Calculated properties

1. H-precovered 4H-SiC(000-1) surface with bilayer steps, bare only where the reaction needs open sites, reaction C2H2(g) → C2H2* (addition to dangling bonds; one C atom bonds to each site) at an atom of a step's edge and the lower terrace's nearest (bare Si and bare C), surface cell area 2.62 nm²: r2SCAN+rVV10 interatomic distance of the newly created C-Si bond in the reaction product 1.88 angstrom, interatomic distance of the newly created C-C bond in the reaction product 1.51 angstrom